AM05 gives PbCd2SSe2 (space group P-3m1) (remark: without LO-TO splitting) a highest Γ-point phonon frequency of 208 cm⁻¹. PBEsol gives NbO2 (space group I41/amd) (-0.5% uniaxial strain along [110]) a density of electronic states g(E) within roughly 0.2 eV on either side of the Fermi level of 0.244 states/eV per atom, an energy relative to the unstrained structure of 0.243 meV atom⁻¹ and a uniaxial normal stress (compression negative) of -1.190 GPa. MACE-MPA-0 (machine-learned potential) gives Lu3CuS3Te2 (space group P-62m) (+1.5% (10-10) biaxial strain) a V/N of 36.4 Å3/atom. PBEsol gives GaTaO4 (space group I4_1/amd) (cell parameters taken from AlTaO4) a mean distance to the closest neighbouring atom of 1.814 Å and a mean bond length between the Ga site and its 4 nearest neighbours of 1.776 Å.